Simulation summary

## NbWO2Cl4 (P-1)
r2SCAN+rVV10, from the Fermi surface results
average plasma frequency: 2.78 eV

## Rh$_{2}$BeSi (No. 225)
r2SCAN, from the Fermi surface results
average plasma frequency: 5.30 eV

## Pd$_{2}$BeSi (No. 225)
r2SCAN, from the Fermi surface results
average plasma frequency: 8.16 eV

## ScFePtGa$_{7}$ (No. 107)
r2SCAN, from the Fermi surface results
average plasma frequency: 3.23 eV

## D022 TaNi3 (I4/mmm)
r2SCAN, from the Fermi surface results
average plasma frequency: 4.34 eV

## BaCu$_{8}$As$_{4}$ (No. 87)
r2SCAN+rVV10, from the Fermi surface results
average plasma frequency: 3.24 eV

## ZrNiSi$_{3}$ (No. 65)
r2SCAN, from the Fermi surface results
average plasma frequency: 3.27 eV

## FeOsIr$_{4}$ (No. 123)
r2SCAN, from the Fermi surface results
average plasma frequency: 5.71 eV

## LiIrBe$_{2}$ (No. 225)
r2SCAN, from the Fermi surface results
average plasma frequency: 8.09 eV

## Ti$_{5}$Ru$_{4}$Cu$_{4}$ (No. 139)
r2SCAN, from the Fermi surface results
average plasma frequency: 3.09 eV

## CuRuO2 (R-3m)
r2SCAN, from the Fermi surface results
average plasma frequency: 2.75 eV

## Heusler Cu$_{2}$TiIn
r2SCAN, from the Fermi surface results
average plasma frequency: 4.53 eV

## Ta$_{2}$CSb$_{2}$ (No. 164)
r2SCAN+rVV10, from the Fermi surface results
average plasma frequency: 5.33 eV

## Sc$_{5}$Re$_{2}$C$_{7}$ (No. 65)
r2SCAN+rVV10, from the Fermi surface results
average plasma frequency: 2.96 eV

## YHg3 (P63/mmc)
r2SCAN+rVV10, from the Fermi surface results
average plasma frequency: 5.13 eV

## Ti20Al12N13 (P3m1)
r2SCAN, from the Fermi surface results
average plasma frequency: 2.96 eV

## Pd$_{4}$AuBi$_{2}$ (No. 12)
r2SCAN+rVV10, from the Fermi surface results
average plasma frequency: 4.38 eV

## AgTe$_{2}$ (No. 164)
r2SCAN+rVV10, from the Fermi surface results
average plasma frequency: 6.96 eV

## UNpCo$_{2}$ (No. 198)
r2SCAN, from the Fermi surface results
average plasma frequency: 1.80 eV

## InHfS$_{2}$ (No. 166)
r2SCAN+rVV10, from the Fermi surface results
average plasma frequency: 4.40 eV

## TaSe$_{2}$S (No. 11)
r2SCAN+rVV10, from the Fermi surface results
average plasma frequency: 5.12 eV

## Y$_{3}$Sc$_{2}$Ge$_{3}$ (No. 193)
PBE, from the Fermi surface results
average plasma frequency: 1.67 eV

## NaOs$_{3}$O$_{9}$ (No. 164)
PBEsol, from the Fermi surface results
average plasma frequency: 5.60 eV

## BaMo2As2 (Amm2)
r2SCAN+rVV10, from the Fermi surface results
average plasma frequency: 1.40 eV